DFT results

cubic Si(110) with a cubic ScN(100) overlayer, lattice match 2; r2SCAN+rVV10 with HSE06 band edges; VBM of ScN relative to Si: -0.300 eV; CBM of ScN relative to Si: -0.492 eV